DFT results

transition-state theory on rev-vdW-DF2//r2SCAN+rVV10 gives the reaction O-H* + AlMe2(OiPr) → O-AlMe2* + iPrOH (AlMe2(OiPr) = isopropoxodimethylaluminium) at a full inhibitor layer of aniline (bound by aniline + OH* → C6H6N* + H2O; 4.5 per nm²), less one molecule per cell, on amorphous Al2O3 film surface with an areal OH density of 7.2/nm² (in-plane cell area 1.11 nm², pressure of the gas 10 Pa) (remark: not checked against measurements; an unconfirmed saddle; one patch of a glass that a learned potential made; the slab has a lower form; with estimated vibrations) a log10 of the site-normalised net rate (s⁻¹) at 150 °C, parallel reactions not considered of -6.7, a log10 of the site-normalised net rate (s⁻¹) at 250 °C, parallel reactions not considered of -6.6 and a log10 of the site-normalised net rate (s⁻¹) at 350 °C, parallel reactions not considered of -6.5.
transition-state theory on ωB97M-V//r2SCAN+rVV10 predicts that the reaction Si(nBu)(OH)3 → C4H11O3Si* + H* (by O-H scission; Si(nBu)(OH)3 = butyltrihydroxysilane) on amorphous HfO2 film surface with an areal OH density of 6.7/nm² (in-plane cell area 1.19 nm², pressure of the gas 10 Pa) (remark: r2SCAN+rVV10 missed its lab check on sticking probabilities; one patch of a glass that a learned potential made; other bonds change too; the product can fall back, so it assumes a further step that takes 1 s; the product is barely a minimum) has a log10 of the site-normalised net rate (s⁻¹) at 150 °C, parallel reactions not considered of -3.3, a log10 of the site-normalised net rate (s⁻¹) at 250 °C, parallel reactions not considered of -2.7, a log10 of the site-normalised net rate (s⁻¹) at 350 °C, parallel reactions not considered of -3.3 and a log10 of the site-normalised net rate (s⁻¹) at 450 °C, parallel reactions not considered of -5.1.
transition-state theory on optB88-vdW//r2SCAN+rVV10 gives the reaction [C5H4N]* + MoF6 → F* + [C5H4N]MoF5* at a full inhibitor layer of pyridine (bound by pyridine → C5H4N* + ½ H2; 4.5 per nm²) on clean TiN(100) surface (in-plane cell area 1.78 nm², pressure of the gas 10 Pa) (remark: not checked against measurements; each molecule is taken to wait as the bound ion; from a constrained structure, not a true saddle; in the adsorbed product the ligand only bridges to the surface; its electronic state is in doubt; the adsorbed precursor is ionized, so this holds only at about one per cell; the product can fall back, so it assumes a further step that takes 1 s; the top may be a constrained point on the way into the layer; with estimated vibrations) a log10 of the site-normalised net rate (s⁻¹) at 250 °C, parallel reactions not considered of -13.0, a log10 of the site-normalised net rate (s⁻¹) at 400 °C, parallel reactions not considered of -8.0 and a log10 of the site-normalised net rate (s⁻¹) at 550 °C, parallel reactions not considered of -6.7.
transition-state theory on HSE06-D3(BJ)//r2SCAN+rVV10 predicts that the reaction Mo(CO)6 → Mo(CO)5* + CO at a full inhibitor layer of pivalic acid (bound by tBuCOOH + NH2* → C5H9O2* + NH3; 3.4 per nm²), less one molecule per cell, on amorphous Si3N4 film surface with NH2 and NH site densities of 4.3 and 4.3 nm⁻², respectively (in-plane cell area 1.16 nm², pressure of the gas 10 Pa) (remark: not checked against measurements; its edge-sharing tetrahedra may be unusually reactive; one patch of a glass that a learned potential made; the slab has a lower form; with estimated vibrations) has a log10 of the site-normalised net rate (s⁻¹) at 150 °C, parallel reactions not considered of -15.1, a log10 of the site-normalised net rate (s⁻¹) at 250 °C, parallel reactions not considered of -12.3 and a log10 of the site-normalised net rate (s⁻¹) at 350 °C, parallel reactions not considered of -10.3.
transition-state theory on r2SCAN+rVV10 predicts that the reaction SnCl4 → SnCl3* + Cl* on dried amorphous SiO2 surface exposing strained Si sites (free OH density 1.4 nm⁻²) (in-plane cell area 1.45 nm², pressure of the gas 10 Pa) (remark: this method missed its lab check on sticking probabilities; an unconfirmed saddle; one patch of a glass that a learned potential made; the product can fall back, so it assumes a further step that takes 1 s; the slab has a lower form; with estimated vibrations) has a log10 of the site-normalised net rate (s⁻¹) at 150 °C, parallel reactions not considered of 1.4, a log10 of the site-normalised net rate (s⁻¹) at 250 °C, parallel reactions not considered of -1.2, a log10 of the site-normalised net rate (s⁻¹) at 350 °C, parallel reactions not considered of -3.1 and a log10 of the site-normalised net rate (s⁻¹) at 450 °C, parallel reactions not considered of -4.4.
transition-state theory on rev-vdW-DF2//r2SCAN+rVV10 gives the reaction TiCl4 → TiCl4* (between the inhibitors) at a full inhibitor layer of bis(dimethylamino)dimethylsilane (bound by SiMe2(NMe2)2 → SiC6H17N2* + ½ H2; 1.9 per nm²) on bare Ru(0001) (1.57 nm² cell, gas at 10 Pa) (remark: not checked against measurements; from a constrained structure, not a true saddle; other bonds change too; the adsorbed precursor is ionized, so this holds only at about one per cell; the inhibitors move aside, over an unknown barrier; the top may be a constrained point on the way into the layer; with estimated vibrations) a log10 of the site-normalised net rate (s⁻¹) at 150 °C, parallel reactions not considered of 4.0, a log10 of the site-normalised net rate (s⁻¹) at 250 °C, parallel reactions not considered of 3.5 and a log10 of the site-normalised net rate (s⁻¹) at 350 °C, parallel reactions not considered of 2.0.
transition-state theory on rev-vdW-DF2//r2SCAN+rVV10 gives the reaction [C5H4N]* + HfI4 → I* + [C5H4N]HfI3* at a full inhibitor layer of pyridine (bound by pyridine → C5H4N* + ½ H2; 4.7 per nm²) on clean Cu(111) surface (in-plane cell area 1.48 nm², pressure of the gas 10 Pa) (remark: not checked against measurements; a higher saddle may lie on the way; a surface atom is drawn up, over an unknown barrier; from a constrained structure, not a true saddle; the product can fall back, so it assumes a further step that takes 1 s; with estimated vibrations) a log10 of the site-normalised net rate (s⁻¹) at 150 °C, parallel reactions not considered of -28.1, a log10 of the site-normalised net rate (s⁻¹) at 250 °C, parallel reactions not considered of -23.6 and a log10 of the site-normalised net rate (s⁻¹) at 350 °C, parallel reactions not considered of -21.9.
transition-state theory on r2SCAN+rVV10 predicts that the reaction [CHO2]* + HfCl4 → Cl* + [CHO2]HfCl3* at a full inhibitor layer of HCOOH (bound by HCOOH → CHO2* + ½ H2; 7.4 per nm²) on clean W(110) surface (in-plane cell area 1.48 nm², pressure of the gas 10 Pa) (remark: not checked against measurements; from a constrained structure, not a true saddle; the product can fall back, so it assumes a further step that takes 1 s; with estimated vibrations) has a log10 of the site-normalised net rate (s⁻¹) at 150 °C, parallel reactions not considered of -22.6, a log10 of the site-normalised net rate (s⁻¹) at 250 °C, parallel reactions not considered of -18.2 and a log10 of the site-normalised net rate (s⁻¹) at 350 °C, parallel reactions not considered of -16.7.
transition-state theory on optB88-vdW//r2SCAN+rVV10 predicts that the reaction MoO2Cl2 → MoO2Cl* + Cl* at a full inhibitor layer of benzotriazole (bound by benzotriazole → C6H5N3*; 2.0 per nm²) on clean Mo(110) surface (in-plane cell area 1.54 nm², pressure of the gas 10 Pa) (remark: not checked against measurements; the inhibitors move aside, over an unknown barrier; the product can fall back, so it assumes a further step that takes 1 s; with estimated vibrations) has a log10 of the site-normalised net rate (s⁻¹) at 250 °C, parallel reactions not considered of -4.4, a log10 of the site-normalised net rate (s⁻¹) at 400 °C, parallel reactions not considered of -3.5 and a log10 of the site-normalised net rate (s⁻¹) at 550 °C, parallel reactions not considered of -2.8.